Computed values

InScSe3 (P21/m) was studied in DFT (PBEsol) (remark: doubtful), where its average high-frequency dielectric constant equals 8.272 and its long-wavelength refractive index n∞ averaged over polarisation directions equals 2.876.
Within DFT (PBEsol), CuYS2 (P2/m) (remark: doubtful) is found to have an average high-frequency dielectric constant of 8.950 and a long-wavelength refractive index n∞ averaged over polarisation directions of 2.992.
Within DFT (PBEsol), PbMg2GeN4 (Pmn21) (in the Mg2SnGeN4 lattice) (remark: doubtful) is found to have an average high-frequency dielectric constant of 6.771 and a long-wavelength refractive index n∞ averaged over polarisation directions of 2.602.
Within DFT (PBEsol), Zn2Mg2S2SeTe (Pm) is found to have an average high-frequency dielectric constant of 5.824 and a long-wavelength refractive index n∞ averaged over polarisation directions of 2.413.
Within DFT (PBEsol), B5PAs2Sb2 (Imm2) (remark: doubtful) is found to have an average high-frequency dielectric constant of 10.78, an isotropic average of the lattice thermal conductivity tensor at 300 K of 153.1 W m-1 K-1, an isotropic average of the lattice thermal conductivity tensor at 300 K in the absence of isotopic disorder of 179.8 W m-1 K-1 and a long-wavelength refractive index n∞ averaged over polarisation directions of 3.283.
Mg2SSe (I-42d) was studied in r2SCAN meta-GGA, where its average high-frequency dielectric constant equals 4.015, its long-wavelength refractive index n∞ averaged over polarisation directions equals 2.004 and its birefringence n∥ − n⊥ relative to the optic axis equals 0.001.
CaZnC2N4 (R-3m) (1 + 1 superlattice) was studied in DFT (PBEsol), where its average high-frequency dielectric constant equals 4.145, its long-wavelength refractive index n∞ averaged over polarisation directions equals 2.036 and its birefringence n∥ − n⊥ relative to the optic axis equals 0.663.
PSeBr (R3m) was studied in SOGGA (remark: doubtful), where its average high-frequency dielectric constant equals 14.22 and its long-wavelength refractive index n∞ averaged over polarisation directions equals 3.771.
ZrBaN2 (P4/nmm) (at a pressure of 4 GPa) was studied in DFT (PBEsol) (remark: doubtful), where its average high-frequency dielectric constant equals 8.328 and its long-wavelength refractive index n∞ averaged over polarisation directions equals 2.886.
PbAsO2I (Cmcm) was studied in r2SCAN meta-GGA, where its average high-frequency dielectric constant equals 6.023 and its long-wavelength refractive index n∞ averaged over polarisation directions equals 2.454.
TiAg2MgSe4 (I-4) was studied in DFT (PBEsol), where its average high-frequency dielectric constant equals 8.848 and its long-wavelength refractive index n∞ averaged over polarisation directions equals 2.975.
BiHgRbBr5Cl (P1) was studied in r2SCAN meta-GGA, where its average high-frequency dielectric constant equals 3.469 and its long-wavelength refractive index n∞ averaged over polarisation directions equals 1.863.
Within r2SCAN+D3(BJ), In2K2SiGe3O12 (P1) is found to have an average high-frequency dielectric constant of 3.185 and a long-wavelength refractive index n∞ averaged over polarisation directions of 1.785.
Within r2SCAN meta-GGA, VNaK2O8 (I-42m) is found to have an average high-frequency dielectric constant of 2.864 and a long-wavelength refractive index n∞ averaged over polarisation directions of 1.692.
Within r2SCAN meta-GGA, KIBr2 (R-3m) is found to have an average high-frequency dielectric constant of 3.604, a long-wavelength refractive index n∞ averaged over polarisation directions of 1.898 and a birefringence n∥ − n⊥ relative to the optic axis of 0.645.
Within DFT (PBEsol), Al4PAsSb2 (P-4m2) (remark: doubtful) is found to have an average high-frequency dielectric constant of 10.74 and a long-wavelength refractive index n∞ averaged over polarisation directions of 3.277.
Within PBEsol+D3(BJ)-ATM, AlGaTe5 (I-4) (remark: doubtful) is found to have an average high-frequency dielectric constant of 18.19 and a long-wavelength refractive index n∞ averaged over polarisation directions of 4.264.
Sc3Rb3TeSe5 (Cm) was studied in DFT (PBEsol), where its average high-frequency dielectric constant equals 7.005 and its long-wavelength refractive index n∞ averaged over polarisation directions equals 2.647.
Within r2SCAN meta-GGA, SnHfO4 (C2/c) is found to have an average high-frequency dielectric constant of 4.531 and a long-wavelength refractive index n∞ averaged over polarisation directions of 2.129.
RhNaRb2H6 (P-3m1) was studied in r2SCAN meta-GGA, where its average high-frequency dielectric constant equals 2.721, its long-wavelength refractive index n∞ averaged over polarisation directions equals 1.649 and its birefringence n∥ − n⊥ relative to the optic axis equals -0.034.
Cd5SSe4 (I-4m2) was studied in DFT (PBEsol) (remark: doubtful), where its average high-frequency dielectric constant equals 7.843, its isotropic average of the lattice thermal conductivity tensor at 300 K equals 7.122 W m-1 K-1, its κL (⊥ c, 300 K) equals 7.562 W m-1 K-1, its isotropic average of the lattice thermal conductivity tensor at 300 K in the absence of isotopic disorder equals 7.296 W m-1 K-1 and its long-wavelength refractive index n∞ averaged over polarisation directions equals 2.800.
BiSr4Te2Br (I4/mmm) was studied in DFT (PBEsol) (remark: doubtful), where its average high-frequency dielectric constant equals 7.217 and its long-wavelength refractive index n∞ averaged over polarisation directions equals 2.686.
Within DFT (PBEsol), MgHgTe2 (I-42d) (at 2 GPa) (remark: doubtful) is found to have an average high-frequency dielectric constant of 8.741 and a long-wavelength refractive index n∞ averaged over polarisation directions of 2.957.
Zn4S2SeTe (P-4m2) was studied in DFT (PBEsol) (remark: doubtful), where its average high-frequency dielectric constant equals 7.286, its isotropic average of the lattice thermal conductivity tensor at 300 K equals 11.60 W m-1 K-1, its κL (⊥ c, 300 K) equals 12.84 W m-1 K-1, its c-axis lattice thermal conductivity at 300 K equals 9.117 W m-1 K-1, its isotropic average of the lattice thermal conductivity tensor at 300 K in the absence of isotopic disorder equals 12.07 W m-1 K-1 and its long-wavelength refractive index n∞ averaged over polarisation directions equals 2.699.